Simulation summary

Crystal & Symmetry & Functional & Remark & Energy of mixing from Al2HfN2 and Y2HfN2 in the R-3m structure [meV/atom] \\
\hline
yttrium aluminum hafnium nitride Y$_3$AlHf$_2$N$_4$ & Cm, No. 8 & HSEsol & doubtful: it includes the strain energy of another functional's geometry & 25.61 \\